Calculated properties

oxidation of Si(OH)-H at its Si-H bond, on an edge of an H-capped ten-atom cage cluster of silicon mimicking the (100) face, by H$_2$O$_2$ with HCl in aqueous solution, 3 extra explicit H2O, preassociated etchant at 1 mol/L, multistep oxidation by LC-ωPBE-D3(BJ)/SMD//B3LYP-D4 (remark: this method missed its lab check; the change with temperature is unreliable) → log10 of the per-bond transition state theory rate in s⁻¹ at 80 °C with 1 M preformed etchant complex -7.0
AlH(CH$_3$)$_2$(ads) → Al(CH$_3$)$_2$(ads) + H(ads) on Al-terminated RuAl(100), PF$_3$-precovered at 1.9 nm⁻², slab cell with a surface area of 1.07 nm² by rev-vdW-DF2 (remark: this method puts whole depositions too far uphill; it may split as it lands) → ΔE$_{rxn}$ (species adsorbed separately) 0.42 eV
gallium(III) nitride, S$_{N}$–V$_{Ga}$, charge 0, spin 1, about C1 symmetry, nucleus: S with 3 Ga at 2.25 to 2.29 Å, part of the defect, 3.07 Å from the atom with the most spin by HSE06 (remark: the isotropic part lacks core polarization) → ³³S Fermi contact hyperfine coupling 18.1 MHz, ³³S axial hyperfine coupling constant b (where A∥ = a + 2b) 2.26 MHz
NiAl in Pm-3m, randomly placed Sn atoms on Al sites, 11.8 per 100 lattice sites, or 24% of the Al sites by PBEsol → N(E$_F$) 0.34 states/(eV atom)
CoCl$_2$ adsorbed on the CH$_3$-precovered Si-terminated CoSi$_2$(111) surface (5.4 CH$_3$/nm²), slab cell with a surface area of 1.12 nm² by rev-vdW-DF2 (remark: the surface itself rearranges; the layer rearranges into a lower form than its reference) → Bader net charge Q$_{ads}$ -1.29 e, Δφ on adsorption 0.31 eV, highest harmonic wavenumber of the adsorbate 275 cm^-1
sapphire (aluminium oxide), Mg$_{Al}$–Zr$_{Al}$, charge -1, spin 1/2, about C1 symmetry, nucleus: Al with 6 O at 1.84 to 2.01 Å, 3.52 Å from the atom with the most spin by r²SCAN on HSE06 geometries → quadrupole coupling constant C$_Q$(²⁷Al) -5.69 MHz, atomic spin population (Voronoi partitioning) 0.005 electrons
Cl-terminated Si(100)-(2×1) (one Cl per dimer atom), O atom (in C4H11O3P; bonded to P, and to Si of the surface) of reacted BuPO3H2 (bonded to the surface, from which Cl came loose), surface concentration Γ = 0.42 nm⁻² by HSE06 ΔSCF on r²SCAN+rVV10 geometries (remark: not checked against measurements; other products may be lower) → core-level O 1s binding-energy shift (relative to O bonded to P in gaseous BuPO3H2) 1.84 eV
free-standing (111) slab of polar orthorhombic (Pca21) HfO$_2$ with 2 cation layers, polar axis along c, 4 O per surface replaced by 2 F each, per 45 Å² cell by r²SCAN+rVV10 (remark: not checked against measurements) → energy of the parent bulk crystal relative to the bulk monoclinic (P21/c) phase 44.8 meV per cation
low quartz (silicon dioxide), C$_{Si}$–C$_{Si}$, lowest-energy configuration for each charge state by r²SCAN (remark: the supercell may bias an open shell's anisotropy; not checked against measurements) → rate of change of the formation energy with equibiaxial tensile strain in (001), charge +1, Fermi level at the top of the valence band 122 meV/%, dE_f/dε for uniaxial stress ∥ [100] (ε > 0 in tension, q = +1, E$_F$ = E$_{VBM}$, min. over orientations) 16 meV/%, upper limit over orientations of the formation energy vs. tensile strain slope, uniaxial stress along [100], charge +1, Fermi energy at the valence band edge 83 meV/%
the reaction Ru(dmbd)(CO)3* → Ru(dmbd)(CO)2* + CO* on Ru(10-15), dmbd: 2,3-dimethylbutadiene by rev-vdW-DF2 (remark: an earlier saddle may be higher; it probably has a faster way to split) → breaking Ru-O bond distance at the TS 2.57 Å, TS imaginary mode frequency with a frozen slab (absolute value) 57 cm^-1, ZPE difference between transition state and initial state -0.05 eV
amorphous In$_2$O$_3$, O atom (bonded to 3 In; to 4 In without the defect; 3.64 Å from the defect) at an O vacancy with one H 2.5 Å away (charge -1; as H on metal; the missing O was bonded to 3 In; the metals nearest to the vacant site are In at 1.7 Å, In at 2.0 Å, In at 2.5 Å, In at 3.3 Å and In at 4.0 Å) by LAK on r²SCAN geometries (remark: such values missed their lab check; a learned potential made the glass; it may ionize in a larger cell; metals trap two of the electrons, and in HSE06 such forms are almost never as stable as charge +1; the sign means little, as η is near 1) → C_Q(¹⁷O) 3.24 MHz
intermetallic IrAl in Pm$\bar{3}$m, vacancy-assisted Mg migration, substituting for Al, as a complex with a vacant Al site by RPBE on r²SCAN geometries (remark: not checked against measurements; activation energies built on it missed their lab check) → 3D migration barrier 2.45 eV, E$_{saddle}$,max (solute hops) − E$_{min}$ (solute–vacancy pair) 2.45 eV
amorphous In-Zn-O with In:Zn = 5:1, In atom (bonded to 4 O; 3.85 Å from the defect) at interstitial H (charge +1; as a hydroxyl; nearest metals In at 2.6 Å, In at 2.8 Å, In at 2.9 Å, In at 2.9 Å and In at 3.1 Å) by LAK on r²SCAN geometries (remark: such values missed their lab check, which had only other elements; a learned potential made the glass) → ¹¹⁵In C_Q 268 MHz
Ge(111), with one H on each top Ge atom, etch step (*Ge)SiBr3 + H2O(g) → *GeH + SiBr3(OH)(g) (H2O breaking the last Si-Ge back bond), 1.25 nm² cell by r²SCAN+rVV10 → Si-O distance at the transition state (a bond that the reaction forms) 1.78 Å, Ge-H distance at the transition state (a bond that the reaction forms) 2.08 Å, scissile O–H bond length in the transition structure 1.05 Å, scissile Si–Ge bond length in the transition structure 3.20 Å, lower bound on the magnitude of the TS imaginary frequency 246 cm^-1
Hf(CH3)2(NH3)Cp2 adsorbed on Hf/N-terminated HfN(100) by rev-vdW-DF2 (remark: an adsorbate's ring lies on the surface, and has nearly left its metal) → Bader net charge Q$_{ads}$ -1.78 e, work-function difference between the surface with and without the adsorbate, one adsorbate per 1.54 nm² -0.45 eV, highest harmonic wavenumber of the adsorbate 3430 cm^-1
surface reaction AlH$_2$I* → AlH$_2$* + I* over θ-CuAl$_2$(101) (Al/Cu termination) by optB88-vdW//rev-vdW-DF2 (remark: this method puts whole depositions too far uphill) → ΔE$_{rxn}$ (species adsorbed separately) -0.10 eV
single Fe atom adsorbed on monolayer 1T-PtSe$_2$, not reacted with the substrate by r²SCAN+rVV10 (remark: this method missed its lab check; rests on an intact structure that is metastable against reacting with the surface) → binding energy relative to the free atom (positive = bound) 2.18 eV
CH$_3$C(C)NH* on Pt(111) by RPBE//rev-vdW-DF2 (remark: the same calculation in rev-vdW-DF2 missed its lab check) → ΔE$_f$ (vs. CH$_4$(g), NH$_3$(g), H$_2$(g)) 4.29 eV
V_O near the SiO$_2$/Si(001) interface, model 3, 5.7 Å into the amorphous SiO2 from interface 1, total charge 0, reaction: Si-Si + NH3 → Si-NH2 + H-Si by r²SCAN (remark: one path at one site in one model; an end point may not be fully relaxed; may include a change elsewhere in the stack; more than one step, with one saddle converged; not checked against measurements) → barrier height for the reverse reaction 2.25 eV
Si-C bond breaking in SiF$_3$-CH=CH$_2$ by HF$_2$⁻ in aqueous solution, modelling a low-k film as deposited or plasma-exposed, 3 additional explicit H₂O, etchant at 1 mol L⁻¹, associative reaction path by B3LYP-D4/C-PCM (remark: this method missed its lab check) → G(top) − G(bottom) at 25 °C for the two points that set the ωB97M-V barrier 89.4 kJ/mol
molybdenum in Im$\bar{3}$m, ordered alloy with Be substituting for 1 of 16 Mo atoms, charge-neutral Mo$_{15}$Be cell with Pm-3m symmetry, uniaxial tensile loading along [100], all other stress components relaxed to zero by r²SCAN → interatomic distance for the most elongated Mo–Mo neighbor pair under 0% tensile strain 3.126 Å, interatomic distance for the most elongated Mo–Mo neighbor pair under 1% tensile strain 3.159 Å, interatomic distance for the most elongated Mo–Mo neighbor pair under 2.5% tensile strain 3.210 Å, interatomic distance for the most elongated Mo–Mo neighbor pair under 5% tensile strain 3.293 Å, interatomic distance for the most elongated Mo–Mo neighbor pair under 7.5% tensile strain 3.374 Å, interatomic distance for the most elongated Mo–Mo neighbor pair under 10% tensile strain 3.454 Å
aluminium nitride, Be$_{Al}$–C$_{N}$, charge +4, C1 symmetry, atom: the defect's C, with 2 N, 1 Be and 1 Al as neighbours by r²SCAN → highest single-atom vibrational wavenumber with all other atoms frozen 963 cm^-1, Einstein wavenumber along the intermediate principal axis (all other atoms fixed) 854 cm^-1, lowest principal Einstein frequency of the atom with the rest of the lattice held fixed 532 cm^-1
4H-SiC(0001):OH, with a 1:1 ratio of OH to top-layer Si atoms, ordered monolayer of the aminosilane C14H16F17NSi (O-H* + R-SiMe2(NMe2) → O-SiMe2R* + HNMe2, R = 1H,1H,2H,2H-perfluorodecyl) by BEEF-vdW on rev-vdW-DF2 geometries (remark: not checked against measurements; on the hexagonally stacked one of this polytype's two terraces; a small difference, which magnifies errors; at one density or more, the reference surface relaxed to a lower form) → energy change per molecule added on taking the packing density from 2.04 to 2.44 per nm² (negative if energy is released) 0.5 eV, energy change per molecule added on taking the packing density from 2.44 to 3.05 per nm² (negative if energy is released) -0.6 eV
amorphous mixed oxide of indium, gallium and zinc in the atomic proportions 2:3:1, O atom (bonded to 1 In and 2 Ga at 1.84 to 2.10 Å) (the lower in coupling of 2 such), pristine, quenched model 4 by HSE06 on r²SCAN geometries (remark: such values missed their lab check; a learned potential made the glass; the sign means little, as η is near 1) → C_Q(¹⁷O) -5.19 MHz
dissociation of adsorbed Ti(C$_6$H$_6$)$_2$ into adsorbed Ti(C$_6$H$_6$) and C$_6$H$_6$ on the Si-terminated (111) surface of C54 TiSi$_2$ carrying 13.2 H atoms per nm², slab cell with a surface area of 1.82 nm² by harmonic transition-state theory on r²SCAN+rVV10//rev-vdW-DF2 (remark: the same calculation in rev-vdW-DF2 missed its lab check on clean surfaces' barriers; the layer has a lower arrangement that the search missed; the surface itself rearranges; counts from the reactant's rearranged layer; the search may have missed a lower arrangement of the layer; may include a further rebuilding of the surface; any barrier to entering the layer is left out; DFT didn't follow the whole path; the saddle is mainly another motion than the bond's breaking; may be too fast, as any rise to the separated fragments isn't counted) → common logarithm of the reaction probability per surface collision from the gas phase at 300 °C, layer blocking not included -5.0
ordered Hf$_{0.5}$Zr$_{0.5}$O$_2$ in Pc, Sc$_{Hf}$–Y$_{Zr}$, polar orthorhombic phase, Hf and Zr in alternate (001) planes, charge -1, spin 1/2, about C1 symmetry, nucleus: Sc with 7 O at 2.11 to 2.33 Å, part of the defect, 2.12 Å from the atom with the most spin by DD-PBE0 on HSE06 geometries (remark: this charge is never the stable one) → atomic spin population (Voronoi partitioning) -0.010 electrons
cyclo[CH2CH2CH2CHCHCH] adsorbed on Ir(100) by rev-vdW-DF2 (remark: this method missed its lab check) → reaction energy of formation from gaseous CH$_4$ and gaseous H$_2$ 3.48 eV
m-zirconium oxide, Ta$_{Zr}$–V$_{Zr}$, charge -3, atom: Ta with 7 O at 1.84 to 2.35 Å, part of the defect by r²SCAN ΔSCF (remark: such values missed their lab check, which had only other elements; the frozen core may make Ta's shifts 10 to 20% too large) → Ta 4f BE shift referenced to the tantalum-on-zirconium defect with charge +1 -1.06 eV, initial-state contribution to the Ta 4f core-level shift relative to substitutional Ta on the Zr site in charge state +1 -1.12 eV, final-state contribution to the Ta 4f core-level shift relative to Ta on the Zr site in charge state +1 0.06 eV
tungsten silicide in I4/mmm, point defect Ga$_{W}$, chemical potentials bounded by the elemental phases or spontaneous vacancy formation, competing compounds not considered by r²SCAN (remark: not checked against measurements; may not be converged with the cell's size) → defect formation energy of dissolved Ga, W-rich chemical potentials, bulk Ga reference 4.64 eV, defect formation energy of dissolved Ga, Si-rich chemical potentials, bulk Ga reference 3.71 eV
amorphous In-Ga-O with In:Ga = 2:1, O atom (neighbours Ga at 1.87 Å (which has 5 O), In at 2.19 Å (5 O), In at 2.19 Å (6 O)), melt-quench model no. 3, without defects, 1 eV smearing, energy calibration from the experimental ZnO peak position by LAK with a full core hole on r²SCAN geometries (remark: not checked against measurements; a learned potential made the glass) → O K-edge absorption intensity at the top of peak 1 of 3 (as a cross section) 1.07 Mb, O K-edge XAS intensity at the top of peak 2 of 3 (as a cross section) 0.77 Mb, photoabsorption cross-section σ at the 3rd of 3 O K-edge peaks 0.76 Mb
beta-gallia in C2/m, point defect As$_{Ga}$, Ga site surrounded by 6 O atoms averaging 2.00 Å away, m$_{tot}$(q = +1) = 1 μB, m$_{tot}$(q = 0) = 0 μB, q = +1 not in its ground-state configuration by HSE06 (remark: one charge is never the lowest (negative U); such energies were too low in their lab check) → vertical transition energy for radiative electron capture, initial charge state +1 0.31 eV, vertical photoionisation energy for electron release from charge state 0 2.82 eV
amorphous InGaZnO4 with 6.9 OH per nm², band of the Ga-O stretch of O bonded to Ga and Si (the higher in wavenumber of 2 such; one mode per cell) at the reacting site after the step O-H* + O-Si(SiCl3)Cl2* → (O)2Si(SiCl3)Cl* + HCl (earlier: Si2Cl6 binds at O-H and loses Cl as HCl; SiCl3 = trichlorosilyl), 1.2 nm² cell by PBEsol (remark: not checked against measurements; one small patch, and a learned potential made the glass; another conformer than in r2SCAN+rVV10; a dipole slope is far from the other methods'; the product may have lower forms) → IR intensity per cell with the field normal to the surface 0.1 km/mol